## gaseous [(AlMe2Cl)2]⁺, doublet, cation of: chlorodimethylaluminium dimer
ωB97X-D3(BJ) results
zero-point energy: 3.977 eV